Computed values

PET-MAD-S 1.6 (machine-learned potential) predicts that LiCaYF6 [P3] has a bulk elastic modulus of 85 GPa. PBEsol gives Tl2PdHgCl6 (thallium palladium mercury chloride) [C2/m, #12] a bulk elastic modulus of 14 GPa. PET-OMAD-S (machine-learned potential) predicts that Pd2P (palladium phosphide) [Fm-3m, #225] has a bulk elastic modulus of 182 GPa. r2SCAN gives MgMoN2 [P63/mmc] a bulk elastic modulus of 266 GPa.